Calculated properties

Task: estimate the DFT-LDA result for wurtzite Al0.67Sc0.33N with Mg on 2.08% of the cation sites and Si on 2.08% of the cation sites (stress-free, one quasi-random Al30Sc16SiMgN48 cell) (remark: the same calculation in r2SCAN+rVV10 missed its lab check).
Answer: high-frequency relative permittivity ε∞ perpendicular to c 5.35 and ε∞ parallel to c 5.66

Task: estimate the DFT (PBEsol) result for wurtzite GaN with Ca on 16.7% of the cation sites and Zr on 16.7% of the cation sites ((0001) film at 0% biaxial strain, one quasi-random Ga32Ca8Zr8N48 cell) (remark: the same calculation in r2SCAN+rVV10 missed its lab check).
Answer: high-frequency relative permittivity ε∞ perpendicular to c 6.53 and ε∞ parallel to c 6.66